First-principles data

| compound | space group | theory | result |
|---|---|---|---|
| Sn(PO4)(OH) | No. 2 | r2SCAN meta-GGA | field gradient Vzz (H) 3.49 ×10²¹ V/m²; field gradient's asymmetry (H) 0.15; quadrupole coupling size (H) 0.241 MHz; highest NQR line (H) 0.190 MHz; field gradient Vzz (P) 1.64 ×10²¹ V/m²; field gradient's asymmetry (P) 0.17 |
| Mg4Rh2AlSi | P-6m2 | r2SCAN meta-GGA | field gradient Vzz (Al) 3.97 ×10²¹ V/m²; field gradient's asymmetry (Al) 0.00; quadrupole coupling size (Al) 14.1 MHz; highest NQR line (Al) 4.23 MHz; field gradient Vzz (Si) 6.21 ×10²¹ V/m²; field gradient's asymmetry (Si) 0.00 |
| Mn2PdN | No. 59 | r2SCAN meta-GGA | field gradient Vzz (N) -0.76 ×10²¹ V/m²; field gradient's asymmetry (N) 0.60; quadrupole coupling size (N) 0.374 MHz; highest NQR line (N) 0.337 MHz |
| La3CoRu | No. 11 | r2SCAN meta-GGA | field gradient Vzz (Co) 6.30 ×10²¹ V/m²; field gradient's asymmetry (Co) 0.91; quadrupole coupling size (Co) 64.0 MHz; highest NQR line (Co) 12.5 MHz; field gradient Vzz (Ru) 13.4 ×10²¹ V/m²; field gradient's asymmetry (Ru) 0.81 |
| Ba5Mg4Au4 | I4/m | r2SCAN meta-GGA | field gradient Vzz (Mg) 0.80 ×10²¹ V/m²; field gradient's asymmetry (Mg) 0.66; quadrupole coupling size (Mg) 3.87 MHz; highest NQR line (Mg) 1.08 MHz |
| BaRuZn2Ge | No. 123 | r2SCAN meta-GGA | field gradient Vzz (Ge) -26.7 ×10²¹ V/m²; field gradient's asymmetry (Ge) 0.00; quadrupole coupling size (Ge) 127 MHz; highest NQR line (Ge) 21.1 MHz |
| Zn3Ni4Sb2O12 | No. 15 | r2SCAN+U | field gradient Vzz (Sb) -6.66 ×10²¹ V/m²; field gradient's asymmetry (Sb) 0.24; quadrupole coupling size (Sb) 87.5 MHz; highest NQR line (Sb) 25.9 MHz |
| Pd14AuSn | Amm2 | r2SCAN meta-GGA | field gradient Vzz (Sn) 5.55 ×10²¹ V/m²; field gradient's asymmetry (Sn) 0.10 |
| YRh3Cu2 | No. 191 | r2SCAN meta-GGA | field gradient Vzz (Y) 2.66 ×10²¹ V/m²; field gradient's asymmetry (Y) 0.00; field gradient Vzz (Rh) -3.23 ×10²¹ V/m²; field gradient's asymmetry (Rh) 0.48; field gradient Vzz (Cu) -3.45 ×10²¹ V/m²; field gradient's asymmetry (Cu) 0.00 |
| Sr2Ir2Al | No. 15 | r2SCAN meta-GGA | field gradient Vzz (Sr) 9.58 ×10²¹ V/m²; field gradient's asymmetry (Sr) 0.86; quadrupole coupling size (Sr) 70.7 MHz; highest NQR line (Sr) 11.0 MHz; field gradient Vzz (Al) -3.07 ×10²¹ V/m²; field gradient's asymmetry (Al) 0.72 |
| CsAu2AsSe4 | No. 23 | r2SCAN+rVV10 | field gradient Vzz (Cs) 4.16 ×10²¹ V/m²; field gradient's asymmetry (Cs) 0.47; quadrupole coupling size (Cs) 0.345 MHz; highest NQR line (Cs) 0.072 MHz; field gradient Vzz (As) -0.92 ×10²¹ V/m²; field gradient's asymmetry (As) 0.39 |
| La6Sb4O12Te3 | Fd-3m | r2SCAN meta-GGA | field gradient Vzz (La) -15.5 ×10²¹ V/m²; field gradient's asymmetry (La) 0.84; quadrupole coupling size (La) 77.4 MHz; highest NQR line (La) 15.3 MHz; field gradient Vzz (Sb) -32.3 ×10²¹ V/m²; field gradient's asymmetry (Sb) 0.00 |
| HgSc(CO3)2 | No. 2 | r2SCAN meta-GGA | field gradient Vzz (Sc) -2.20 ×10²¹ V/m²; field gradient's asymmetry (Sc) 0.31; quadrupole coupling size (Sc) 11.7 MHz; highest NQR line (Sc) 2.48 MHz |
| Ca3C3Te | No. 187 | r2SCAN meta-GGA | field gradient Vzz (Te) 11.9 ×10²¹ V/m²; field gradient's asymmetry (Te) 0.00 |
| Hf4ZnGa3 | Pmm2 | r2SCAN meta-GGA | field gradient Vzz (Zn) 2.48 ×10²¹ V/m²; field gradient's asymmetry (Zn) 0.06; quadrupole coupling size (Zn) 7.30 MHz; highest NQR line (Zn) 2.19 MHz |
| NiSbO4 | No. 109 | r2SCAN+U | field gradient Vzz (Ni) -1.90 ×10²¹ V/m²; field gradient's asymmetry (Ni) 0.23; quadrupole coupling size (Ni) 7.44 MHz; highest NQR line (Ni) 3.75 MHz; field gradient Vzz (Sb) -7.65 ×10²¹ V/m²; field gradient's asymmetry (Sb) 0.62 |